Simulation summary

InAl2P2Sb (P3m1, no. 156), (11-20) surface plane, 6.1 Å film; PBEsol; E_vac − E_VBM: 5.02 eV
Sn3Se4 (C2/m, no. 12), (001) surface plane, 6.2 Å film; r²SCAN; E_vac − E_VBM: 5.08 eV
CuCd2GaS4 (Cm, no. 8), (010) surface plane, 7.8 Å film; LDA; E_vac − E_VBM: 5.36 eV
Bi2SeO6 (Ccce, no. 68), (110) surface plane, 5.3 Å film; r²SCAN+D3(BJ)-ATM; E_vac − E_VBM: 6.55 eV
cotunnite-type EuCl2, (010) surface plane, 8.8 Å film; PBEsol; E_vac − E_VBM: 3.58 eV
MgZn3SSe3 (Cm, no. 8), (010) surface plane, 6.0 Å film; PBEsol; E_vac − E_VBM: 5.97 eV
ordered In0.5Al0.5Se (P-1, no. 2), (100) surface plane, 4.9 Å film; PBEsol; E_vac − E_VBM: 5.14 eV
Cd2HgSSe2 (P3m1, no. 156), (11-20) surface plane, 10.6 Å film; TASK; E_vac − E_VBM: 5.83 eV
In4GaPAs4 (Cm, no. 8), (010) surface plane, 4.2 Å film; HISS; E_vac − E_VBM: 5.83 eV
celestine (SrSO4) (Pnma, no. 62), (001) surface plane, 10.3 Å film; r²SCAN; E_vac − E_VBM: 7.31 eV
Hf2PtSe4Te2 (Cm, no. 8), 2D form, 2 layers; HISS (remark: doubtful); E_vac − E_VBM: 5.41 eV
CaPtH4 (Immm, no. 71), (100) surface plane, 9.6 Å film; LDA; E_vac − E_VBM: 5.33 eV
GeSi5 (P2/c, no. 13), (010) surface plane, 10.9 Å film, hydrogen-capped; HISS (remark: doubtful: the cell's symmetry or starting geometry may have kept it from a lower structure); E_vac − E_VBM: 5.57 eV
RbMgCrBr6 (P312), (11-20) surface, 13.3 Å film; r²SCAN; E_vac − E_VBM: 6.94 eV
MgHg3S3Se (R3m, no. 160), (11-20) surface plane, 10.4 Å film; HISS+SOC; E_vac − E_VBM: 6.36 eV
SnSi2Ge3 (Cmc21), (010) surface, 10.5 Å film, hydrogen-capped; WC; E_vac − E_VBM: 3.84 eV